Calculated properties

According to DFT-r2SCAN, a Zn atom (with a share of the trapped electrons; neighbours O at 1.97, 2.00 and 2.10 Å; nearest metal In at 2.54 Å; 1.42 Å from the defect) at an O vacancy (charge 0; the missing O was bonded to 2 In, 1 Ga and 1 Zn; nearest metals Zn at 1.4 Å, In at 1.8 Å, In at 2.3 Å, Ga at 2.7 Å and Ga at 3.8 Å) in In-Ga-Zn oxide (amorphous, 2:3:1 metal atomic ratio) (remark: a learned potential made the glass) has a sphere-projected s population difference for the same atom (defective minus defect-free) of 0.08. According to DFT-r2SCAN, a Zn atom (with a share of the trapped electrons; neighbours O at 2.01, 2.05, 2.06 and 2.29 Å; nearest metal Zn at 2.63 Å; 1.67 Å from the defect) at an O vacancy with one H 2.5 Å away (charge -1; as H on metal; the missing O was bonded to 1 In and 3 Zn; the metals nearest to the vacant site are Zn at 1.5 Å, Zn at 1.7 Å, In at 2.1 Å, Zn at 2.1 Å and Zn at 3.1 Å) in amorphous In-Zn-O with In:Zn = 1:3 (remark: a learned potential made the glass; it may ionize in a larger cell; metals trap two of the electrons, and in HSE06 such forms are almost never as stable as charge +1) has a sphere-projected s population difference for the same atom (defective minus defect-free) of 0.05. According to DFT-r2SCAN, an In atom (with a share of the trapped electrons; neighbours O at 2.18, 2.22, 2.24 and 2.26 Å; nearest metal In at 2.94 Å; 1.61 Å from the defect) at an O vacancy (charge 0; the missing O was bonded to 3 In; nearest metals In at 1.6 Å, In at 1.8 Å, In at 2.3 Å, Ga at 3.6 Å and In at 3.8 Å) in amorphous In-Ga-O with In:Ga = 3:1 (remark: a learned potential made the glass) has a sphere-projected s population difference for the same atom (defective minus defect-free) of 0.14.